Calculated properties

According to r²SCAN, cubic SrTiO3 (Pm-3m) with Ce on 6.25% of the Ti sites (1.0×10²¹ cm⁻³) (periodic array of neutral dopants, at the undoped r2SCAN lattice, no spin-orbit coupling) (remark: not checked against measurements; forms that distort the whole host were lower) has a mean energy of the Ce f level in the conduction band (above the valence band edge) of 3.44 eV, a bottom of the Ce f level in the conduction band (above the valence band edge) of 2.97 eV, a top of the Ce f level in the conduction band (above the valence band edge) of 4.23 eV, a filling of the Ce f level in the conduction band of 0.0 % and a share on Ce of the Ce f level in the conduction band of 59 %.